Simulation summary

| Crystal | Space group | Case | Theory | Remark | Density of states within about 0.2 eV of the Fermi energy [states/eV per atom] |
|---|---|---|---|---|---|
| tetragonal Pt2LaMg2 | I4/mmm | (100) slab, 8.1-Å-thick slab | PBEsol | doubtful | 0.457 |